First-principles data

Calculations on Ba3Mg4Zn2Sb6 (space group P31m) with DFT-HSE06 (remark: doubtful: it includes the strain energy of another functional's geometry) yield a formation enthalpy of -0.82 eV/atom.

Calculations on InPd4BiSb2 (space group Imm2) with PET-MAD-S 1.6 (machine-learned potential) yield a modulus of rigidity (Hill average) of 18.90 GPa, a Young's modulus E in the Hill approximation of 53.19 GPa, a highest Γ-point phonon frequency of the simulation cell of 193.0 cm-1, an E_mix (ref. InPd4Sb3 and InPd4Bi3, both Imm2) of 6.068 meV/atom, a polycrystalline Poisson's ratio ν (Hill average) of 0.407 and a polycrystalline longitudinal sound velocity of 3.507 km s⁻¹.